Simulation summary

AgBaBSe3 (space group C2/m) was studied in r2SCAN+rVV10, where its normalized first moment of the occupied Se 4p projected density of states about the VBM equals -2.47 eV.